Computed values

According to DFT (PBEsol), Sr₂HfZrO₆ (space group Fm3̄m) has a highest Gamma-point phonon wavenumber of the calculated cell of 863.1 cm⁻¹.
At the SevenNet-l3i5 (machine-learned potential) level, Mg₄Te₃SO₁₆ (space group P4̄3m) shows a highest Gamma-point phonon wavenumber of the calculated cell of 1123 cm⁻¹.
At the DFT (PBEsol) level, Cr₄Cu₂CN (space group Pmm2) shows a highest Gamma-point phonon wavenumber of the calculated cell of 732.7 cm⁻¹.
At the PET-OMat-S (machine-learned potential) level, La₂Zn₃Ag₅ (space group C2) shows a highest Gamma-point phonon wavenumber of the calculated cell of 185.6 cm⁻¹.